Simulation summary

formula; symmetry; functional; volume [Å³/atom]
Ta6V2Pd; Immm, orthorhombic; PBEsol; 16.3